Computed values

Formula & Method & Remark & Enthalpy of reaction at 298 K [eV] \\
\hline
molybdenum film growth reaction Mo(CH$_2$CHCHCH$_2$)$_3$(g) + 6 HCHO(g) → Mo(s) + 6 C$_2$H$_2$(g) + 6 CO(g) + 9 H$_2$(g) & ωB97M-V with measured sublimation enthalpies & this method missed its lab check & 10.67 \\